Calculated properties

When the As₃Cd₄Na(112̄0) surface (R3̄m, rhombohedral) (11.1 Å film) is calculated with r2SCAN+D3(BJ), the surface energy σ is 0.70 J m⁻².
We ran PET-OMat-S (machine-learned potential) on the Te₄VZr₂(001) surface (C2/m, monoclinic) (12.1 Å film) and found that its surface energy σ is 0.97 J m⁻².
We ran r2SCAN+D4 on the (110) surface of AuAlS2 (P2/c) (15.7 Å film) and found that its surface energy σ is 0.79 J m⁻².
We ran PET-OMAD-S (machine-learned potential) on the CoGeV(100) surface (Pnma, orthorhombic) (8.9 Å film) and found that its surface energy σ is 2.32 J m⁻².
When the (10-10) surface of V2GaC (P63/mmc) (5.0 Å film) is calculated with r2SCAN+SOC (remark: doubtful: it includes the strain energy of another functional's geometry), the surface energy σ is 2.81 J m⁻².
We ran EAM (force field) on the AuCuPtTi(100) surface (I4̄m2, tetragonal) (5.8 Å film) and found that its surface energy σ is 1.58 J m⁻².
When the RhSrZn(010) surface (Pnma, orthorhombic) (9.0 Å film) is calculated with PET-OMat-S (machine-learned potential), the surface energy σ is 0.69 J m⁻².
When the Ag₃Ga₂Sc₂(110) surface (Cmmm, orthorhombic) (12.0 Å film) is calculated with HSE06 hybrid DFT (remark: doubtful: it includes the strain energy of another functional's geometry), the surface energy σ is 1.11 J m⁻².
When the CuOPTh(100) surface (P4/nmm, tetragonal) (3.9 Å film) is calculated with HSEsol (remark: doubtful: it includes the strain energy of another functional's geometry), the surface energy σ is 1.40 J m⁻².
When the (10-10) surface of Fe2Co2PtNi (P-3m1) (14.0 Å film) is calculated with HSEsol (remark: doubtful: it includes the strain energy of another functional's geometry), the surface energy σ is 2.46 J m⁻².
When the (110) surface of Nb8Ir (I4/mmm) (20.5 Å film) is calculated with PET-OMAD-S (machine-learned potential), the surface energy σ is 2.44 J m⁻².
We ran r2SCAN meta-GGA on the (010) surface of TiWB2 (Pmc21) (9.0 Å film) and found that its surface energy σ is 4.16 J m⁻².
We ran TM on the Hf₂MoSi₂(100) surface (P4/mbm, tetragonal) (13.2 Å film) (remark: doubtful: it includes the strain energy of another functional's geometry) and found that its surface energy σ is 2.99 J m⁻².
When the Ag₅HfMg₄(101) surface (P4/mmm, tetragonal) (6.3 Å film) is calculated with MACE-MPA-0 (machine-learned potential), the surface energy σ is 1.06 J m⁻².
We ran HSE12s on the F₇SrTa(010) surface (P2₁/m, monoclinic) (7.2 Å film) (remark: doubtful: it includes the strain energy of another functional's geometry) and found that its surface energy σ is 0.23 J m⁻².
When the BaIn₄Sb₂(010) surface (C2/m, monoclinic) (10.2 Å film) is calculated with PET-MAD-S 1.6 (machine-learned potential), the surface energy σ is 0.36 J m⁻².